NiAl (Pm-3m), randomly placed Cu atoms on Ni sites, 25.0 per 100 lattice sites, or 50% of the Ni sites / r2SCAN on PBEsol geometries / density of states at the Fermi level 0.21 states/(eV atom)
Al (Fm-3m), randomly placed F atoms on Al sites, 5.8 per 100 lattice sites / LDA on PBEsol geometries (remark: many defects may have changed form on relaxing) / density of states at the Fermi level 0.38 states/(eV atom)